{"compound": "polar orthorhombic HfO2 with Sn substituting for 6.25% of the cations", "system": "epitaxial constraint: polar phase (001), biaxial strain -2%, orientation of lowest energy for this phase, 1 SQS, Hf30Sn2O64", "method": "r2SCAN+rVV10", "CN_eff(Sn)": 6.5, "average bond distance of Sn to its bonded neighbors [Å]": 2.113, "CN_eff(Hf)": 6.8, "average bond distance of Hf to its bonded neighbors [Å]": 2.130, "CN_eff(O)": 3.4, "average bond distance of O to its bonded neighbors [Å]": 2.128}